formula  space group  theory  atomic volume [Å³ per atom]
Al5C4Si2Ta  #164  PET-OMat-S (machine-learned potential)  12.2
Ge5Sb8Si  #6  LDA  29.6